Compound & Symmetry & System & Functional & Remark & Result \\
\hline
decomposition of adsorbed SiH$_{2}$N(C(CH$_{3}$)(NCH$_{3}$))(CH$_{3}$) to adsorbed SiHN(C(CH$_{3}$)(NCH$_{3}$))(CH$_{3}$) and adsorbed H over Rh(111) & - & - & harmonic transition-state theory on rev-vdW-DF2 & this method missed its lab check on barriers; no saddle was found on the path; a reactant or product has no intact minimum & log10 of the reverse reaction rate per site in s⁻¹ at unit coverages and 300 °C 11.8 \\
NH$_{3}$* → NH$_{2}$* + H* on Ir(111) precovered with 13.6 F/nm² & - & in-plane cell area 1.03 nm² & harmonic transition-state theory on r²SCAN+rVV10//rev-vdW-DF2 & the same calculation in rev-vdW-DF2 missed its lab check on clean surfaces' barriers; any barrier to entering the layer is left out & log₁₀ of the reaction probability per gas-surface collision at 300 °C, without blocking by the layer 0.0 \\
substitutional N on the O site in amorphous In-Zn-O (In:Zn = 1:3) & - & - & HISS & a learned potential made the glass; not checked against measurements, and a related check on crystals missed; a single hole may be bound too weakly & standard deviation over sites of the effective correlation energy U 0.39 eV \\
stepped Si(001)-(2×1) with rebonded SB steps, H-terminated except at the reaction site & - & reaction H2O(g) → OH* + H* (dissociative adsorption) at the two atoms of the upper terrace's last dimer (bare Si and bare Si), A = 4.73 nm² per surface cell & r²SCAN+rVV10 & this method missed its lab check on barriers & energy barrier measured from the adsorbed state 0.16 eV; relative energy of the transition state (zero = separated reactants) -0.49 eV; activation energy for the back reaction 2.22 eV \\
MoO$_{2}$Br$_{2}$(ads) on Br-precovered Mo(110) with an Br areal density of 5.3 × 10^14 cm⁻² & - & in-plane cell area 1.12 nm² & r²SCAN+rVV10//rev-vdW-DF2 & the same calculation in rev-vdW-DF2 missed its lab check on clean surfaces; the layer rearranges into a higher form than its reference, and a lower one may exist & binding energy to the surface (negative if bound) -4.13 eV \\
amorphous InGaZnO$_{4}$ with a low mass density of 4.75 g cm⁻³ & - & O atom (bonded to 3 Ga; to 1 In and 3 Ga without the defect; 3.65 Å from the defect) at interstitial H (charge -1; as H on metal; nearest metals Zn at 1.6 Å, In at 2.1 Å, Zn at 2.1 Å, Ga at 3.0 Å and In at 3.2 Å) & LAK on r²SCAN geometries & such values missed their lab check; a learned potential made the glass; usually not the lowest form at this charge & ¹⁷O quadrupolar coupling constant C_Q 4.72 MHz \\
dried amorphous SiO2, with strained, exposed Si and 1.4 free OH per nm² & - & reaction SiHCl3 → SiHCl2* + Cl* (opening one of the surface's Si-O bonds), 1.45 nm² cell, gas at 10 Pa & transition-state theory on optB88-vdW//r²SCAN+rVV10 & r2SCAN+rVV10 missed its lab check on sticking probabilities; one patch of a glass that a learned potential made; the slab has a lower form & activation energy of the reaction from the adsorbed state, from the local Arrhenius slope at 250 °C 0.44 eV; common logarithm of the forward reaction rate coefficient (per second, from the adsorbed state) at 250 °C 7.3; log10 of the back-reaction rate constant in s⁻¹ at 250 °C 1.4; log10 of the forward turnover frequency in s⁻¹ at 250 °C, neglecting the reverse reaction 1.6 \\
bare Ru(0001) & - & O atom (in C4CrO4; bonded to C; one of 2 alike) of reacted Cr(CO)6 (split into C4CrO4 (on Ru) and 2 × CO (on Ru)), coverage 0.99 per nm² & RPBE ΔSCF on r²SCAN+rVV10 geometries & its lab check passed, but had no case like this; other products may be lower; a charge-transfer final state, so the main line may lie higher & O 1s binding energy (referenced to the Fermi level, calibrated to one measured line) 531.75 eV \\
ZrCl$_{4}$ + SiCl$_{3}$ → ZrCl$_{3}$ + SiCl$_{4}$ (abstraction, gas phase) & - & - & PBE0-D3(BJ)//ωB97X-D3(BJ) & the same calculation in ωB97M-V missed its lab check on activation energies; the saddle lies below the separated products & Δ‡H at 298 K (doublet PES, referenced to separated reactants) 12.8 kJ/mol \\
Zn2SnO4 & P4122 & Bi on Zn's site, on the 4c site with 4 O neighbours at a mean 1.99 Å, with the pure elements as reservoirs & HSE06 hybrid DFT & not checked against measurements & E$_{form}$ (E$_{F}$ at midgap) 1.41 eV; most stable charge state with the Fermi level at midgap 1 e; formation energy (charge +2, Fermi level at VBM) -1.01 eV; formation energy (charge +1, Fermi level at VBM) -0.26 eV \\
Br–Sb pair (neutral atoms, isolated) & - & lowest-energy electronic state found & scalar-relativistic r²SCAN & - & relative energy E$_{rel}$ of the second-lowest vs. the lowest electronic configuration found at 0.3 Å 0.98 eV; relative energy E$_{rel}$ of the second-lowest vs. the lowest electronic configuration found at 0.35 Å 0.04 eV; relative energy E$_{rel}$ of the second-lowest vs. the lowest electronic configuration found at 0.4 Å 0.13 eV; relative energy E$_{rel}$ of the second-lowest vs. the lowest electronic configuration found at 0.6 Å 0.14 eV; relative energy E$_{rel}$ of the second-lowest vs. the lowest electronic configuration found at 0.7 Å 0.82 eV \\
Mo substituting for Al at the Σ5 (210)[001] symmetric tilt grain boundary in L12 Al3Sc & - & 0.89 solute atoms per nm² & PBEsol + Landauer transport & the same calculation in r2SCAN missed its lab check on pure metals' clean boundaries; may not be converged & ΔRA relative to the clean boundary 0.58 fΩ m²; resistance-area product 2.06 fΩ m²; mean probability of electron backscattering at the interface 54.4 %; Landauer conductance per unit cross-sectional area 0.2640 ×10¹⁵ S/m² \\
orthorhombic tungsten aluminium boride (WAlB) & Cmcm & - & r²SCAN+SOC & not checked against measurements & Sharvin conductance per unit area through the (111) plane 0.337 ×10¹⁵ S/m²; ballistic conductance per area, mean over all planes 0.292 ×10¹⁵ S/m² \\
B1 lutetium monosulfide & - & structure optimized with r2SCAN & r²SCAN+SOC + Boltzmann transport with a constant relaxation time & the same calculation in r2SCAN missed its lab check on Hall coefficients for a constant mean free path & 295 K ordinary Hall coeff. (low field, − for electrons, + for holes) -1.95 ×10⁻¹⁰ m³/C \\
amorphous GaZnO_x (Ga/Zn = 1/1) & - & H atom (neighbours Zn at 1.63 Å (which has 2 O), Zn at 1.64 Å (3 O); nearest O at 2.76 and 2.82 Å) at an O vacancy holding one H (charge 0; as H on metal; the missing O was bonded to 1 Ga and 3 Zn; nearest metals Zn at 1.7 Å, Zn at 2.0 Å, Ga at 2.2 Å, Zn at 2.7 Å and Ga at 3.3 Å) & LAK on r²SCAN geometries & a learned potential made the glass; this form is never the stable one in HSE06 & s-projected atomic spin population (PAW sphere) 0.028 electrons \\
gas-phase reaction SbCl2(NiPr2) → SbCl2 + NiPr2 & - & - & a collision-limit estimate on r²SCAN-D4//PBE0-D3(BJ) & not checked against measurements & log10 k$_{∞}$ (s⁻¹), upper bound, 200 °C -3.0; log10 k$_{∞}$ (s⁻¹), upper bound, 300 °C 1.0; log10 k$_{∞}$ (s⁻¹), upper bound, 400 °C 3.9 \\
S substitution for Si at the (114)[1-10] symmetric tilt GB in C11b-type MoSi$_{2}$ & - & solute coverage of one atom per 0.81 nm² & RPBE & not checked against measurements & minimum segregation energy over all sites, relative to a substitutional site in bulk MoSi$_{2}$ (negative if bound) -1.23 eV \\
the reaction SiH2I2* → SiH2I* + I* on Cu(111) & - & - & optB88-vdW//rev-vdW-DF2 & not checked against measurements; an adsorbate has partly split & reaction energy relative to isolated adsorbed species, without coadsorbate interactions -0.04 eV \\
Li–Ir pair (neutral atoms, isolated) & - & most stable electronic state found, plus sign indicates excess positive charge on the Ir side & scalar-relativistic r²SCAN & - & μ at 0.4 Å separation 1.42 D; μ at 0.45 Å separation 1.58 D; μ at 0.5 Å separation 1.73 D; μ at 0.6 Å separation 1.94 D; μ at 0.7 Å separation 1.98 D; μ at 0.8 Å separation 1.83 D \\
CH$_{3}$CCH* → CH$_{3}$CC* + H* on Al-precovered Al/Ni-terminated NiAl(110) (12.8 Al/nm²) & - & in-plane cell area 0.94 nm² & rev-vdW-DF2 & this method missed its lab check on clean surfaces' barriers & forward barrier E$_{a}$,fwd, referenced to the adsorbed reactant 1.86 eV; E$_{a}$ of the reverse step, with the products adsorbed apart as the reference 1.13 eV; transition-state energy relative to the gas-phase reactant 0.03 eV; E$_{TS}$(covered) − E$_{TS}$(clean), both relative to the gas phase 0.70 eV \\
Bi impurity at the Σ7 (321)[-111] symmetric tilt grain boundary of face-centered cubic Au & - & solute coverage of one atom per 0.95 nm² & r2SCAN meta-GGA & this method missed its lab check & segregation energy at the most stable site, relative to a substitutional site in bulk Au (negative = favorable segregation) -0.61 eV \\
gas-phase dissociative ionization e⁻ + W(O)Me → WMe⁺ + O + 2 e⁻ & - & - & r²SCAN-D4//ωB97X-D3(BJ) & not checked against measurements & thermodynamic threshold (T = 0 K) 14.78 eV \\
m-HfO$_{2}$(-111) fluorinated to 18.3 F per nm² & - & reaction Hf(HCOO)3* + F* → Hf vacancy + HfF(HCOO)3(g) at a top Hf atom (originally bonded to already come out onto the surface, 6.3 Å from its site, and has 6 F), with surface reconstruction, 1.31 nm² surface cell & ωB97M-V//r²SCAN+rVV10 & not checked against measurements; the surface has many rebuilt forms, and lower ones may exist; the surface is metastable, as it has a lower form & E$_{des}$(etch product) 4.26 eV \\
pre-reaction complex of the gas-phase ligand exchange Ta(CH$_{3}$)$_{3}$Cl$_{2}$ + BH$_{3}$ → TaH(CH$_{3}$)$_{3}$Cl + BH$_{2}$Cl & - & spin singlet & r²SCAN-D4//ωB97X-D3(BJ) & not checked against measurements & ΔH(298 K) relative to separated reactants -120.1 kJ/mol \\
(-111) facet of monoclinic HfO$_{2}$ hydroxylated to 2.3 terminal and 2.3 bridging OH sites per nm² & - & band of the O-H stretch of hydrogen-bonded OH bonded to two Hf (the lower in wavenumber of 2 such; one mode per cell) at the reacting site before the step (O)2HfCl2* + H2O → (O)2HfCl(OH)* + HCl (earlier: HfCl4 binds at O-H and loses Cl as HCl, then the grafted group loses Cl as HCl to another O-H), in-plane cell area of 1.3 nm² & rev-vdW-DF2 & - & ⟨d⟩ of the stretching bonds 1.007 Å \\
α-aluminum(III) oxide & R-3c & $\mathrm{Va_{O}}$–$\mathrm{C_{Al}}$ pair, charge 0, spin 1/2, about C1 symmetry, nucleus: Al with 6 O at 1.82 to 2.01 Å, 2.9 Å from the atom with the most spin & r²SCAN on HSE06 geometries & this charge is never the stable one & aluminum-27 nuclear quadrupole coupling eQV_zz/h 2.93 MHz; N↑ − N↓ in the atom's Voronoi cell 0.006 electrons \\
the gas-phase dissociation TaCl4(OMe)⁻ → TaCl3(OMe) + Cl⁻ & - & - & ωB97M-V//ωB97X-D3(BJ) & not checked against measurements & dissociation energy (T = 0 K) 2.51 eV \\
GeH$_{3}$–SiH$_{3}$ + H2O (aqueous Ge–Si cleavage, SiGe cluster model) & - & 3 additional explicit water molecules, pure water, direct pathway without an adduct & r²SCAN-D4/SMD//B3LYP-D4 & this method missed its lab check & ΔG(separated reactants → reactant complex) at 25 °C 21.5 kJ/mol; G$_{rel}$ of the first TS (Ge-O forming, Ge-Si breaking) at 25 °C, referenced to the free reactants 195.5 kJ/mol; relative Gibbs energy ΔG of the intermediate (bond cleaved, incoming group bound to the central atom, 25 °C, separated reactants as zero) 172.5 kJ/mol; ΔG(separated reactants → product complex) at 25 °C 19.3 kJ/mol \\
reaction of MoCl$_{4}$ with HI to form MoCl$_{3}$I and HCl in the gas phase & - & - & ωB97X-D3(BJ) & - & Mo-I bond length in the first product (bond formed by the reaction) 2.54 Å; Mayer bond order (MBO) of the newly formed Mo–I bond in the first product 1.26; Hirshfeld charge of Mo in the first product 0.54 e; length of the new hydrogen–chlorine bond in the second reaction product 1.28 Å; Mayer bond order (MBO) of the newly formed H–Cl bond in the second product 0.99 \\
unimolecular decomposition of TeHBr(g) to TeBr(g) and H(g) & - & - & PBE0-D3(BJ)//ωB97X-D3(BJ) & not checked against measurements & bond dissociation energy D_0 2.47 eV \\
gaseous bis(1-dimethylamino-2-propoxo)nickel (Ni(dmap)2) & - & C atom (bonded to 2 H, N and C; one of 2 alike), isolated molecule & r²SCAN ΔSCF on r²SCAN+rVV10 geometries & its lab check passed, but lacked some of these elements & E$_{B}$(C 1s) (E$_{vac}$ = 0, calibrated to one experimental line) 290.83 eV; C 1s BE shift from C with 4 bonded H neighbors in CH$_{4}$ vapor -0.01 eV; initial-state contribution to the C 1s core-level shift relative to C bonded to 4 H in gas-phase CH$_{4}$ 1.20 eV; core-hole screening part of the C 1s CLS relative to C coordinated to 4 H in an isolated CH$_{4}$ molecule -1.21 eV \\
anatase TiO2 & I41/amd & N on O's site next to N on O's site, charge +2, atom: N with 1 N at 1.24 Å and 3 Ti at 1.99 to 2.73 Å, part of the defect & PBEsol ΔSCF on r²SCAN geometries & such values missed their lab check & N 1s XPS chemical shift vs. N on the O site (q = -1) 3.98 eV \\